{"formula": "Cl6FeSc", "case": "two-dimensional crystal", "xc": "DFT (r2SCAN)", "remark": "doubtful: the cell and its end members may not have kept one structure", "E_mix (reference: ScCl3 and FeCl3 sheets of the same type) [meV/atom]": 8.544}